Simulation summary

Within scalar-relativistic r²SCAN, the isolated neutral Hf–Tl diatomic system (lowest-energy state found, separate α and β spatial orbitals) is found to have a net number of unpaired spins (1.6 Å apart) of 3 and a net number of unpaired spins (2.6 Å apart) of 3.